compound	case	method	remark	result
amorphous HfO2 with 6.7×10¹⁴ OH/cm²	reaction MoO2Cl2 → MoO2Cl* + Cl* at a full inhibitor layer of acetylacetone (enol) (bound by Hacac + OH* → C5H7O2* + H2O; 3.3 per nm²), less one molecule per cell,, 1.19 nm² cell, gas at 10 Pa	transition-state theory on optB88-vdW//r²SCAN+rVV10	not checked against measurements; from a constrained structure, not a true saddle; one patch of a glass that a learned potential made; the inhibitors move aside, over an unknown barrier; the top may be a constrained point on the way into the layer; the top of the way in, as none of the reaction's own was located; with estimated vibrations	log k (base 10, k in s⁻¹) for the surface reaction from the adsorbed state at 400 °C 5.7
bare TiN(100)	reaction Mo(cht)(CO)3 → Mo(cht)(CO)2* + CO* (and then CO leaves to the gas; Mo(cht)(CO)3 = tricarbonyl(cycloheptatriene)molybdenum) at a full inhibitor layer of ethanol (bound by EtOH → C2H5O* + ½ H2; 6.7 per nm²), less one molecule per cell,, 1.78 nm² cell, gas at 10 Pa	transition-state theory on optB88-vdW//r²SCAN+rVV10	not checked against measurements; with estimated vibrations	EA (Arrhenius) for volatile product desorption at 250 °C 0.72 eV; log10 of the desorption rate constant of the gaseous product in s⁻¹ at 250 °C 8.9
Cu (111), bare	inhibitor layer of isopropanol (bound by iPrOH → C3H7O* + ½ H2), 1.48 nm² cell	optB88-vdW//r²SCAN+rVV10	r2SCAN+rVV10 missed its lab check on layers' densities and losses	full-layer coverage, until sites run out or further molecules gain over 0.5 eV less than the first 4.0 molecules per nm²
W (110), bare	reaction MoOF4 → MoF4* + O* at a full inhibitor layer of butanethiol (bound by BuSH → C4H9S* + ½ H2; 6.1 per nm²), less one molecule per cell,, 1.48 nm² cell, gas at 10 Pa	transition-state theory on rev-vdW-DF2//r²SCAN+rVV10	not checked against measurements; from a constrained structure, not a true saddle; the rate leaves out the wait in a deeper state, so may be far too fast; the reference layer relaxed to a lower form; the top may be a constrained point on the way into the layer; with estimated vibrations	decadic logarithm of the reverse reaction rate constant, k in s⁻¹, at 400 °C -2.3; log10 of the reaction probability per surface collision at 400 °C 0.0
amorphous SiO2 with 4.1×10¹⁴ OH/cm²	reaction O-[C3H9Si]* + Al(iBu)3 → O-Al(iBu)2* + [C3H9Si]iBu (Al(iBu)3 = triisobutylaluminium) at a full inhibitor layer of (dimethylamino)trimethylsilane (bound by SiMe3(NMe2) + H* → SiC3H9* + C2H7N; 2.8 per nm²), less one molecule per cell,, 1.45 nm² cell, gas at 10 Pa	transition-state theory on HSE06-D3(BJ)//r²SCAN+rVV10	not checked against measurements; includes a rearrangement of the surface; one patch of a glass that a learned potential made; the slab has a lower form; with estimated vibrations	log₁₀ of the net reaction rate per surface site (s⁻¹) at 150 °C, side reactions ignored -22.3; log₁₀ of the net reaction rate per surface site (s⁻¹) at 250 °C, side reactions ignored -18.8; log₁₀ of the net reaction rate per surface site (s⁻¹) at 350 °C, side reactions ignored -16.4
Ru (0001), bare	Co(CO)3(NO) adsorbed on a full inhibitor layer of (dimethylamino)trimethylsilane (bound by SiMe3(NMe2) → SiC5H14N* + ½ H2; 1.9 per nm²), less one molecule per cell,, 1.57 nm² cell, gas at 10 Pa	transition-state theory on optB88-vdW//r²SCAN+rVV10	not checked against measurements; with estimated vibrations	log10 of the equilibrium site occupancy (fraction of sites) by the intact molecule at 250 °C, neglecting reactions 0.0